When the etch step (*O)Si(OH)3 + H2O(g) + H2O(g) → *OH + H2O(g) + Si(OH)4(g) (H2O breaking the last Si-O back bond, with a second H2O as the proton's relay; once the site has reacted with 2 H2O) on amorphous SiO2 with 1.4 free OH per nm² (at the Si that starts bonded to O at 1.62, O at 1.62, O at 1.63 and O at 1.64 Å, whose 1.64 Å bond breaks, 1.45 nm² cell) is calculated with HSE06-D3(BJ)//r2SCAN+rVV10 (remark: not checked against measurements; one patch of a glass that a learned potential made; one site of one small amorphous model; the surface is metastable, as it has a lower form), the pre-reaction coadsorption energy of the two molecules (negative values indicate binding) is -1.16 eV, the reaction energy from separated reactants to separated products is 0.93 eV, the energy of the adsorbed products relative to the separated reactants is -0.79 eV and the combined desorption energy of the two volatile products is 1.72 eV.